Simulation summary

tetragonal Mn2Si2Tb in I4/mmm by r²SCAN (remark: 4f moments left out) -> net magnetic moment 0.0 μB per atom [observed: saturation moment per atom 1.12 μB (ThCr2Si2 type, powder, 4.2 K, at 20 kOe, Faraday method)]